Simulation summary

formula, case, method, remark, result
third transition state in the aqueous cleavage of the Si-O bond of Si(OH)F2-OSiH3 (a cluster model of SiO2) by HF with H3PO4, "3 further explicit waters, etchant at 1 mol/L, its parts already together, associative path; at this point: Si-O breaks", ωB97M-V/SMD//B3LYP-D4, -, Wiberg bond index of the Si–O bond to the leaving group 0.23; IAO atomic charge at the Si centre 2.06 e; IAO charge q(O) of the leaving atom -0.86 e
interstitial O in amorphous InGaZnO4 of low density (5.53 g/cm³), "at a site where it rests at charge 0 as a peroxide ion, with O bonded to Zn at 1.96 Å, In at 2.13 Å, and O bonded to In at 2.18 Å, In at 2.24 Å, In at 2.33 Å", HSE06, "a learned potential made the glass; not checked against measurements, and a related check on crystals missed; one site in one model; includes a lasting rearrangement of the glass", (0/2-) thermodynamic transition level above the valence band edge 1.86 eV